Simulation summary

Crystal  Space group  Theory  Total magnetic moment per atom [μB/atom]
LaLuCr2O6  Pmc21, orthorhombic  r²SCAN  0.0